Q: What does r²SCAN give for rhombohedral Cu5Si in R32, #155?
A: The formation energy is -0.1 eV/atom.

Q: What does r²SCAN give for scheelite-type PbWO4 in I41/a?
A: The formation energy is -2.1 eV/atom.
Measurements on it find a formation enthalpy of -1122 kJ/mol (298 K).

Q: What does HSE06 give for orthorhombic La11BiGa20O48 in F222, #22?
A: The formation energy is -2.5 eV/atom.

Task: estimate the r²SCAN result for Gd3CoGe2 in Pnma.
Answer: formation energy -0.7 eV/atom

Task: estimate the r²SCAN result for orthorhombic Ti4ZnGa3 in Fmmm, #69.
Answer: formation energy -0.5 eV/atom

Task: estimate the r²SCAN result for orthorhombic Sc3ReSi3 in Pnma, #62.
Answer: formation energy -0.8 eV/atom

Q: What does r²SCAN give for hexagonal Sn5V3O12F in P63/m, #176?
A: The formation energy is -2.0 eV/atom.

Task: estimate the r²SCAN result for triclinic Mn2Fe3Al4 in P1, #1.
Answer: formation energy -0.2 eV/atom

Task: estimate the r2SCAN+rVV10 result for monoclinic Zr5O2 in C2/c, #15.
Answer: formation energy -1.8 eV/atom

Task: estimate the r²SCAN result for rhombohedral NaNi6Ge4 in R-3m, #166.
Answer: formation energy -0.2 eV/atom

Task: estimate the r2SCAN+U result for monoclinic GaMoO3 in C2/c, #15.
Answer: formation energy -2.0 eV/atom

Task: estimate the r2SCAN+rVV10 result for orthorhombic ordered Hg0.25Cd0.75Se in Pmn21, #31.
Answer: formation energy -0.6 eV/atom

Q: What does r2SCAN+rVV10 give for tetragonal Ba4Zn in I4/mmm, #139?
A: The formation energy is -0.1 eV/atom.

Q: What does r2SCAN+rVV10 give for cubic CdSc2O4 in Fd-3m, #227?
A: The formation energy is -3.2 eV/atom.

Q: What does r²SCAN give for monoclinic Y3Pd7As4 in C2/m, #12?
A: The formation energy is -1.0 eV/atom.

Task: estimate the r2SCAN+rVV10 result for tetragonal ScZrBi in I4/mmm, #139.
Answer: formation energy -0.6 eV/atom

Task: estimate the r2SCAN+U+rVV10 result for orthorhombic GdCrO3 in Pnma, #62.
Answer: formation energy -3.2 eV/atom

Task: estimate the r²SCAN result for tetragonal CsNa3Li12Ge4O16 in I4/m, #87.
Answer: formation energy -2.1 eV/atom

Task: estimate the r²SCAN result for PtCdSi in Pnma.
Answer: formation energy -0.4 eV/atom

Task: estimate the r²SCAN result for monoclinic Ba2SiTe4 in P21/m, #11.
Answer: formation energy -1.3 eV/atom

Task: estimate the HSE06 result for orthorhombic ordered MgSe0.8S0.2 in Immm, #71.
Answer: formation energy -1.4 eV/atom

Task: estimate the r²SCAN result for trigonal Rb24La7VSb16O48 in P-3m1, #164.
Answer: formation energy -2.1 eV/atom

Task: estimate the r²SCAN result for trigonal Zn2Mn2Nb2O9 in P-3c1, #165.
Answer: formation energy -2.3 eV/atom

Q: What does r²SCAN give for trigonal LaPtSbO6 in P312, #149?
A: The formation energy is -2.0 eV/atom.